Simulation summary

Task: estimate the PBEsol result for Rh2Ge (Fm-3m).
Answer: bulk modulus K 207 GPa

Task: estimate the r2SCAN+U result for MnO₆Ti₂Zn (R3, rhombohedral).
Answer: bulk modulus K 184 GPa

Q: What does r²SCAN give for B2 BeCo (non-spin-polarized)?
A: The bulk modulus K is 217 GPa.

Q: What does r²SCAN give for BaIn₂KNb₄O₁₂ (R3̄m, rhombohedral)?
A: The bulk modulus K is 190 GPa.

Task: estimate the r²SCAN result for C₂Hf₃N (C2/m, monoclinic).
Answer: bulk modulus K 259 GPa

Q: What does PBEsol give for N₃₆Sc₁₇Ti₁₈ (I4̄m2, tetragonal)?
A: The bulk modulus K is 249 GPa.

Q: What does r²SCAN give for TiAl7 (P4/nmm)?
A: The bulk modulus K is 103 GPa.

Task: estimate the r2SCAN+rVV10 result for HgI₂Te₂Zn₂ (P4̄m2, tetragonal).
Answer: bulk modulus K 23 GPa